AsH₃ adsorbed on amorphous Si₃N₄ with 4.3 NH₂ and 4.3 NH per nm² (undissociated, 0.86 molecules/nm²) was studied in RPBE-D3//r2SCAN+rVV10 (remark: not checked against measurements; one small patch, and a learned potential made the glass; the surface is metastable, as it has a lower form), where its energy of adsorption, negative when adsorption is favorable equals -0.38 eV.